We ran r2SCAN+rVV10 on perovskite-type SrTiO3 in which yttrium replaces 3 of the strontium atoms and aluminum replaces 3 of the titanium atoms in 8 formula units (single SQS, relaxed to zero stress) (remark: not checked against measurements) and found that its energy relative to 0.625 perovskite SrTiO3 + 0.375 perovskite YAlO3 is 189.2 meV per formula unit.